First-principles data

Al–O bond cleavage in Al(OH)F(H2O)-OAl(OH)2(H2O) (a cluster model of Al2O3) by HCl in aqueous solution, microsolvated by 3 additional H2O, c(preassociated etchant) = 1 mol/L, entering ligand first adds to the metal center
functional: ωB97M-V/C-PCM//B3LYP-D4
remark: this method missed its lab check; includes the metal's uptake of water; the metal may hold too few waters; forms with a further bridge, which can be much lower, were left out
ΔG_TS2 relative to the free reactants (Al-O breaking, T = 25 °C): -24.0 kJ mol⁻¹

Si–Ge bond cleavage in SiH2(GeH3)-GeH3 (a cluster model of SiGe) by HF in aqueous solution, 1 M etchant, 6 more waters treated explicitly, associative channel
functional: ωB97M-V/C-PCM//B3LYP-D4
remark: this method missed its lab check; no saddle was found, so a constrained structure stands in for it
ΔG_TS2 relative to the free reactants (Si-Ge breaking, T = 25 °C): 103.1 kJ mol⁻¹

aqueous Hf–N bond cleavage by H2O2 (O–O bond intact) in the Hf(OH)3-NHHf(OH)3 cluster model of an oxidized hafnium nitride surface, 3 additional explicit water molecules, 1 M etchant, pathway in which the metal first binds the incoming group
functional: ωB97M-V/C-PCM//B3LYP-D4
remark: this method missed its lab check; in ωB97M-V/SMD it lies below a neighboring minimum, so is no barrier from that side; includes the metal's uptake of water; the metal may hold too few waters; forms with a further bridge, which can be much lower, were left out
G_rel of the 2nd TS (H transfer, 25 °C, reference: reactants at infinite separation): -202.9 kJ mol⁻¹
ΔG(TS3, H transfer) vs. separated reactants at 25 °C: -235.5 kJ mol⁻¹

aqueous Si-H bond oxidation of an edge SiH-H on a Si₁₀ cluster model of H-terminated Si(100), by H2O2 (with NH3), 1 mol dm⁻³ preassociated etchant, 3 further water molecules treated explicitly, oxidation in more than one elementary step
functional: ωB97M-V/SMD//B3LYP-D4
remark: this method missed its lab check; probably too high, as this functional overestimates saddles with a long O-O bond
second transition-state free energy at 25 °C for oxygen–hydrogen bond formation with hydrogen transfer and cleavage of the Si–H and O–O bonds, referenced to infinitely separated reactants: 108.8 kJ mol⁻¹